First-principles data

crystal; case; theory; remark; adsorption-induced vacuum level shift ΔE_vac (relative to the surface without adsorbate) [eV]
a-Al2O3 with OH coverage of 7.2 nm⁻²; adsorbed product of the step O-H* + HfCl4 → O-HfCl3* + HCl, adsorbed at a surface density of 0.90 × 10¹⁴ per cm²; r2SCAN on r2SCAN+rVV10 geometries; "one small patch, and a learned potential made the glass; the surface is metastable, as it has a lower form; the product may have lower forms"; 1.18
α-cristobalite SiO2(101) with 4.9 single silanols per nm²; adsorbed product of the step O-H* + VO(OiPr)3 → O-VO(OiPr)2* + iPrOH, coverage 0.61 per nm²; r2SCAN on r2SCAN+rVV10 geometries; the product may have lower forms; -0.56
amorphous Si3N4 surface with 4.3 NH2 and 4.3 NH groups per nm²; reacted 3-hexyne (inserted into a surface Si-N bond), adsorbed at a surface density of 0.86 × 10¹⁴ per cm²; r2SCAN on r2SCAN+rVV10 geometries; "one small patch, and a learned potential made the glass; the surface is metastable, as it has a lower form; other products may be lower"; 0.08
Si(100)-(2×1), with one NH2 and one H on each dimer, and every NH2 on the same side of the row; adsorbed product of the step N-H* + MoO2Cl2 → N-MoO2Cl* + HCl, coverage 0.85 per nm²; r2SCAN on r2SCAN+rVV10 geometries; the product may have lower forms; 0.49